Simulation summary

crystal  symmetry  system  functional  remark  result
a single Ni adatom on Cu(111) under 3% of biaxial compression  -  -  PBEsol  the same calculation in r2SCAN+rVV10 missed its lab check on metal adatoms; functionals disagree on its spin  atomic adsorption energy with respect to the isolated atom (negative means binding) -3.661 eV
θ-TaN(0001), with a full layer of NH in the places of the next N  -  band of the bend of NH bonded to three Ta (the highest in wavenumber of 3 such; 3 modes per cell), 0.9 nm² cell  rev-vdW-DF2  such values missed their lab check in r2SCAN+rVV10; an idealized termination  harmonic freq. (intensity-weighted avg.) 770 cm-1
clean InN (10-10) facet  -  reaction SiH2Cl2(g) → SiH2Cl* + Cl* (dissociative adsorption; SiH2Cl goes to the N atom and Cl to the In atom) at two bonded surface atoms (bare In and bare N), lateral cell area of 1.61 nm²  rev-vdW-DF2//r2SCAN+rVV10  not checked against measurements  overall reaction energy, from the separated reactants to the product -2.88 eV
(0001)-oriented β-Si3N4 with 6.0 NH2 and 6.0 NH surface species per nm²  -  band of the C-C stretch of CH2 bonded to C and Ru (mixed with the C-C stretch of CH3 bonded to C; the lower in wavenumber of 2 such; one mode per cell) at the reacting site after the step Ru(dmbd)(CO)3 → Ru(dmbd)(CO)2* + CO (dmbd = 2,3-dimethylbutadiene), A_cell = 1.5 nm²  rev-vdW-DF2  not checked against measurements; the product may have lower forms  surface-normal component of the infrared intensity per cell 0.1 km/mol
wurtzite GaN  P63mc  Zn on Ga's site next to interstitial F, charge -1, Cs symmetry, local vibrational mode: the 5th highest of 6, in a phonon gap  r2SCAN  its lab check passed, but had no case like this  harmonic vibrational frequency 435 cm-1; harmonic wavenumber after ¹⁴N → ¹⁵N isotope substitution at an N site 2.20 Å from the defect F atom 426 cm-1
reaction CH3C* → CH3* + C* on Al-terminated D023-ZrAl3(110)  -  -  harmonic transition-state theory on rev-vdW-DF2  this method missed its lab check on barriers  log10(k_1/s⁻¹), forward step, T = 200 °C -0.7; log10(k_1/s⁻¹), forward step, T = 300 °C 1.7; log10(k_1/s⁻¹), forward step, T = 400 °C 3.5; log10 of the reverse rate constant in s⁻¹ at 300 °C, per site at unit coverages 3.1
biaxially strained (+1.5%) clean Si(001)-(2×1)  -  reaction SiH3CH3(g) → SiH2CH3* + H* (dissociative adsorption) at the two atoms of one dimer (bare Si and bare Si), lateral cell area of 2.44 nm²  transition-state theory on HSE06-D3(BJ)//r2SCAN+rVV10  r2SCAN+rVV10 missed its lab check on barriers  log10 k (s⁻¹) for barrier crossing from the adsorbed state, 400 °C 9.8; log10 k (s⁻¹) for barrier crossing from the adsorbed state, 600 °C 10.3
rhombohedral perovskite lanthanum aluminium oxide  -  cobalt substituting for aluminum, charge 0, atom: O with 1 Al at 1.92 Å, 1 Co at 1.92 Å and 4 La at 2.48 to 2.87 Å, 1.9 Å from the defect  PBEsol ΔSCF on r2SCAN geometries  such values missed their lab check  O 1s core-level binding energy shift from the defect-free crystal -0.02 eV
polar orthorhombic (Pca21) ZrO2 with Ce on 12.5% of the cation sites  -  clamped to the polar phase's (001) plane at +2% biaxial strain, in its own lowest orientation, one quasi-random Zr28Ce4O64 cell  HSE06 on r2SCAN+rVV10 geometries  not checked against measurements  energy of the highest filled state with respect to the polar Pca2_1 film's, with the anions as the alignment reference -0.01 eV; CBM relative to the polar Pca21 film's CBM, anion-aligned 0.05 eV
N,H-codoped polar orthorhombic HfO2 (Pca2_1) with N on 3.12% and H on 3.12% of the anion sites  -  cell and ions relaxed to zero stress, Hf32O60N2H2 cell, single-domain state, 1 along the long axis, 3 along P measured from the fluorite phase  LDA  not checked against measurements  stiffness tensor element c44 90 GPa; stiffness tensor element c55 98 GPa; stiffness tensor element c66 136 GPa
a-InGaZnO4  -  reaction Ga-O + NH3 → Ga-NH2 + H-O of one molecule with one Ga-O bond, at one 1.91 Å bond between the attacked Ga (bonded to 5 O) and the leaving O (bonded to 2 Ga and 1 In, at 104° and 105° to the bond), selected for its low transition state  transition-state theory on r2SCAN+rVV10  not checked against measurements; a learned potential made the glass; other bonds change too; includes the molecule's move from another atom, where it may react more easily; rough, as the saddle's unstable mode wasn't resolved; no tunnelling or back reaction  log10 prefactor (s⁻¹, incl. ZPE term, 25 °C) 13.4; log10 prefactor (s⁻¹, incl. ZPE term, 400 °C) 13.1; log10 prefactor (s⁻¹, incl. ZPE term, 900 °C) 13.1
amorphous Ga-Zn oxide (Ga:Zn = 1:1)  -  Zn atom (bonded to 4 O; 3.63 Å from the defect) at an O vacancy holding one H (charge -1; as H on metal; the missing O was bonded to 2 Ga and 1 Zn; nearest metals Ga at 1.8 Å, Ga at 1.8 Å, Zn at 2.4 Å, Zn at 3.0 Å and Zn at 3.3 Å)  LAK on r2SCAN geometries  such values missed their lab check; a learned potential made the glass; metals trap two of the electrons  ⁶⁷Zn NQCC (C_Q) 35.5 MHz
gas-phase ion-pair formation e⁻ + TiF(NMe2) → TiF⁻ + NMe2⁺ (rearranged) + e⁻  -  -  PBE0-D3(BJ)//ωB97X-D3(BJ)  not checked against measurements  thermochemical threshold E_th(0 K) 8.51 eV
Ca-doped polar orthorhombic (Pca2_1) HfO2 with Ca on 3.12% of cation sites, compensating vacancies on 1.56% and uncompensated vacancies on 3.12% of the O sites  -  unstressed, disorder represented by a single Hf31CaO61 quasirandom cell  HSE06  not checked against measurements  lattice parameter a 5.248 angstrom; b 5.032 angstrom; c 5.068 angstrom
gas-phase abstraction Pt(CH3)2(cod) + O → Pt(CH2)(CH3)(cod) + OH  -  cod: 1,5-cyclooctadiene  transition-state theory with Eckart tunneling on r2SCAN-D4//ωB97X-D3(BJ)  not checked against measurements  log10(k_∞/cm³ molecule⁻¹ s⁻¹) at 100 °C -9.2; log10(k_∞/cm³ molecule⁻¹ s⁻¹) at 200 °C -9.2; log10(k_∞/cm³ molecule⁻¹ s⁻¹) at 300 °C -9.2; log10(k_∞/cm³ molecule⁻¹ s⁻¹) at 400 °C -9.2
gas-phase dissociative ionization e⁻ + Pt(CO)2(NMe3) → Pt(CO)2⁺ + NMe3 + 2 e⁻  -  -  B2GP-PLYP-D3(BJ)//ωB97X-D3(BJ)  not checked against measurements  thermochemical threshold E_th(0 K) 9.94 eV
an N vacancy with added H near the interface of Al2O3 on Al0.25Ga0.75N(0001)  -  1.5 Å into the Al0.25Ga0.75N from interface 1, the Ga face, (0001), of Al0.25Ga0.75N against Al2O3  HISS  one site in one model; a metastable level in HSE06; the passivant doesn't stay bonded at the defect; includes a wider rearrangement of the stack; its depth differs with its charge; the same calculation in HSE06 missed its lab check  Fermi level position above the Al0.25Ga0.75N VBM where the stable charge state changes between +4 and +3 3.32 eV; Fermi level position above the Al0.25Ga0.75N VBM where the stable charge state changes between +3 and +2 1.89 eV; Fermi level position above the Al0.25Ga0.75N VBM where the stable charge state changes between +2 and +1 3.79 eV
amorphous In2O3  -  In atom (bonded to 5 O; 2.45 Å from the defect) at an O vacancy (charge 0; the missing O was bonded to 4 In; nearest metals In at 1.9 Å, In at 2.0 Å, In at 2.4 Å, In at 2.5 Å and In at 3.6 Å)  HSE06 on r2SCAN geometries  such values missed their lab check, which had only other elements; a learned potential made the glass; it may ionize in a larger cell  ¹¹⁵In quadrupolar coupling constant C_Q 188 MHz
amorphous phase of In-Ga-Zn-O with 1:4:1 cation stoichiometry  -  O atom (neighbours Ga at 1.83 Å (which has 4 O), Ga at 1.85 Å (4 O), In at 2.24 Å (5 O); 2.34 Å from the defect) at an O vacancy (charge +2; the missing O was bonded to 2 Ga and 1 Zn; nearest metals Ga at 2.1 Å, Ga at 2.4 Å, Ga at 2.8 Å, Ga at 3.0 Å and Zn at 3.2 Å)  HSE06 on r2SCAN geometries  such values missed their lab check; a learned potential made the glass  ¹⁷O NMR quadrupolar coupling parameter C_Q 6.37 MHz; quadrupolar asymmetry 0.14
O vacancy near the SiO2 interface on the polar faces of 4H-SiC (model 3)  -  5.2 Å into amorphous SiO2 from interface 2 (C face, (000-1), of 4H-SiC), site bonded to 2 Si  HSE06  one site in one model  spin-only total magnetic moment of the supercell, charge state +2 0.00 Bohr magnetons; d(Si–Si), shortest across the vacancy in the +2 charge state 4.89 angstrom
reaction Ni(iPr-dad)2* → Ni(iPr-dad)* + iPr-dad* on Al/Ni-terminated NiAl(110) precovered with 12.2 Al per nm²  -  1.64 nm² cell, iPr-dad: 1,4-diisopropyl-1,4-diazabutadiene  harmonic transition-state theory on r2SCAN+rVV10//rev-vdW-DF2  the same calculation in rev-vdW-DF2 missed its lab check on clean surfaces' barriers; the barrier may be too high, as the path starts above the reactants' lowest state; no saddle was found on the path; may be too fast, as any rise to the separated fragments isn't counted  log10(k_1/s⁻¹), forward step, T = 200 °C 0.3; log10(k_1/s⁻¹), forward step, T = 300 °C 2.7; log10(k_1/s⁻¹), forward step, T = 400 °C 4.4; log10 of the reaction probability per incident gas molecule at 300 °C -5.2
Al_Zr–V_O complex at the 180° (010) domain wall in orthorhombic Pca2_1 ZrO2  -  tetragonal order retained and polar layers in registry across the DW, defect charge +1, sites (0, 0, 0) and (0.25, -0.25, -0.25) of the nonpolar reference cell, O site coordination 3, 1 pair/54 Å² of DW, DW propagation by intra-tetrahedral O displacement  PBEsol on r2SCAN+rVV10 geometries  not checked against measurements  domain-wall motion barrier without the defect, for the same wall area 0.098 eV
InF3(01-12)  -  ligand transfer F* + HCl → Cl* + HF, which hands Cl to a top In atom (originally bonded to 6 F), 1.17 nm² cell  ωB97M-V//r2SCAN+rVV10  r2SCAN+rVV10 missed its lab check on barriers; a more strongly bound state lies off this path  effective activation energy E_a,eff (largest uphill climb from any state to a later one, desorption included) 0.60 eV
2H-aluminium nitride  -  magnesium substituting for aluminum, μ_tot(q = 0) = 1 μB, μ_tot(q = -1) = 0 μB  HISS  such values missed their lab check  emission linewidth at 0 K for electron capture by the 0 charge state 0.64 eV